DFT results

Within r²SCAN, ZrFe<sub>10</sub>Si<sub>2</sub> in Immm is found to have a net magnetization of 1.81 μ_B/atom.